When C7HClKNO4 [P21/c] is calculated with r2SCAN+rVV10, the electron density-of-states effective mass is 6.4 m0, the CB effective density of states at 300 K is 4.1e+20 cm⁻³, the energy of the next conduction band above the lowest one is 0.00 eV, the effective mass of a hole (m*h) is 9.3 m0, the hole density-of-states effective mass is 8.9 m0 and the VB effective density of states at 300 K is 6.7e+20 cm⁻³. We ran r2SCAN+rVV10 on C10H14N2O3 [P-1, No. 2] and found that its electron density-of-states effective mass is 10 m0, its CB effective density of states at 300 K is 8e+20 cm⁻³, its energy of the next conduction band above the lowest one is 0.06 eV, its effective mass of a hole (m*h) is 5.4 m0, its hole density-of-states effective mass is 4.9 m0 and its VB effective density of states at 300 K is 2.7e+20 cm⁻³. We ran r2SCAN meta-GGA on NpMg2CaO6 [R3, No. 146] and found that its electron density-of-states effective mass is 22 m0, its CB effective density of states at 300 K is 2.7e+21 cm⁻³, its separation between the lowest conduction band and the next one of the same spin is 0.00 eV, its energy distance to the bottom of the conduction band of opposite spin is 0.12 eV, its hole density-of-states effective mass is 27 m0 and its VB effective density of states at 300 K is 3.6e+21 cm⁻³. When SrBaOTe [P4/nmm, No. 129] is calculated with r2SCAN+rVV10, the electron density-of-states effective mass is 0.44 m0, the CB effective density of states at 300 K is 7.4e+18 cm⁻³, the energy of the next conduction band above the lowest one is 0.63 eV, the effective mass of a hole (m*h) is 0.85 m0, the hole density-of-states effective mass is 4.7 m0 and the VB effective density of states at 300 K is 2.6e+20 cm⁻³. When TmCe2Rb3S6 [C2/m, No. 12] is calculated with r2SCAN+rVV10, the electron density-of-states effective mass is 1.7 m0, the CB effective density of states at 300 K is 5.8e+19 cm⁻³, the separation between the lowest conduction band and the next one of the same spin is 0.08 eV, the hole density-of-states effective mass is 32 m0, the VB effective density of states at 300 K is 4.5e+21 cm⁻³ and the separation of the two highest valence bands in the VBM spin channel is 0.00 eV. When Mn2O3 [P-1] is calculated with r2SCAN+U, the electron density-of-states effective mass is 3.3 m0, the CB effective density of states at 300 K is 1.5e+20 cm⁻³, the separation between the lowest conduction band and the next one of the same spin is 0.16 eV, the effective mass of a hole (m*h) is 2.1 m0, the hole density-of-states effective mass is 4.1 m0 and the VB effective density of states at 300 K is 2.1e+20 cm⁻³. When C4H12BrN [P4/nmm, No. 129] is calculated with r2SCAN+rVV10, the electron density-of-states effective mass is 0.94 m0, the CB effective density of states at 300 K is 2.3e+19 cm⁻³, the energy of the next conduction band above the lowest one is 0.75 eV, the effective mass of a hole (m*h) is 8.5 m0, the hole density-of-states effective mass is 18 m0 and the VB effective density of states at 300 K is 1.9e+21 cm⁻³. When lutetium(III) telluride [Fddd, No. 70] is calculated with r2SCAN+rVV10, the electron density-of-states effective mass is 0.79 m0, the CB effective density of states at 300 K is 1.8e+19 cm⁻³, the energy of the next conduction band above the lowest one is 0.00 eV, the effective mass of a hole (m*h) is 0.43 m0, the hole density-of-states effective mass is 0.82 m0 and the VB effective density of states at 300 K is 1.8e+19 cm⁻³. When CsSbF6 [R-3m] is calculated with r2SCAN meta-GGA, the electron density-of-states effective mass is 0.85 m0, the CB effective density of states at 300 K is 2e+19 cm⁻³, the energy of the next conduction band above the lowest one is 4.39 eV, the effective mass of a hole (m*h) is 6.3 m0, the hole density-of-states effective mass is 6.0 m0 and the VB effective density of states at 300 K is 3.6e+20 cm⁻³. We ran r2SCAN meta-GGA on V2PaInO8 [I-4, No. 82] and found that its electron density-of-states effective mass is 15 m0, its CB effective density of states at 300 K is 1.5e+21 cm⁻³, its separation between the lowest conduction band and the next one of the same spin is 0.18 eV, its energy distance to the bottom of the conduction band of opposite spin is 0.46 eV, its effective mass of a hole (m*h) is 2.1 m0 and its hole density-of-states effective mass is 1.5 m0. When ZnBa2Ge2O7 [P-421m, No. 113] is calculated with r2SCAN meta-GGA, the electron density-of-states effective mass is 0.40 m0, the CB effective density of states at 300 K is 6.2e+18 cm⁻³, the energy of the next conduction band above the lowest one is 1.97 eV, the effective mass of a hole (m*h) is 4.3 m0, the hole density-of-states effective mass is 3.9 m0 and the VB effective density of states at 300 K is 1.9e+20 cm⁻³. We ran r2SCAN meta-GGA on red lead [Pbam, No. 55] and found that its electron density-of-states effective mass is 0.96 m0, its CB effective density of states at 300 K is 2.4e+19 cm⁻³, its energy of the next conduction band above the lowest one is 0.00 eV, its effective mass of a hole (m*h) is 0.58 m0, its hole density-of-states effective mass is 0.58 m0 and its VB effective density of states at 300 K is 1.1e+19 cm⁻³. When Np2CeK3Se6 [C2/m, No. 12] is calculated with r2SCAN+rVV10, the electron density-of-states effective mass is 1.2 m0, the CB effective density of states at 300 K is 3.4e+19 cm⁻³, the separation between the lowest conduction band and the next one of the same spin is 0.09 eV, the energy distance to the bottom of the conduction band of opposite spin is 0.38 eV, the hole density-of-states effective mass is 15 m0 and the VB effective density of states at 300 K is 1.5e+21 cm⁻³. We ran r2SCAN meta-GGA on ordered Cd0.5Zn0.5O [I-42d, No. 122] and found that its electron density-of-states effective mass is 0.095 m0, its CB effective density of states at 300 K is 7.4e+17 cm⁻³, its energy of the next conduction band above the lowest one is 4.89 eV, its effective mass of a hole (m*h) is 1.6 m0, its hole density-of-states effective mass is 2.1 m0 and its VB effective density of states at 300 K is 7.8e+19 cm⁻³. We ran r2SCAN meta-GGA on Sn2ZnCdCu4S8 [P-42m, No. 111] and found that its electron density-of-states effective mass is 0.10 m0, its CB effective density of states at 300 K is 7.9e+17 cm⁻³, its energy of the next conduction band above the lowest one is 1.13 eV, its effective mass of a hole (m*h) is 0.83 m0, its hole density-of-states effective mass is 1.9 m0 and its VB effective density of states at 300 K is 6.3e+19 cm⁻³. We ran r2SCAN+U on NiAgF4 [P21/c, No. 14] and found that its electron density-of-states effective mass is 8.1 m0, its CB effective density of states at 300 K is 5.7e+20 cm⁻³, its separation between the lowest conduction band and the next one of the same spin is 3.82 eV, its effective mass of a hole (m*h) is 2.4 m0, its hole density-of-states effective mass is 4.2 m0 and its VB effective density of states at 300 K is 2.2e+20 cm⁻³.